Computed values

We ran PBE0 on Li2CaPbCl6 (space group R3) (-1.5% uniaxial strain along [0001]) and found that its theoretical smallest direct gap is 5.887 eV.
When C23H12F3NO6S4 (space group P-1) is calculated with rVV10, the longest distance from O to its first shell of neighbours is 1.459 Å.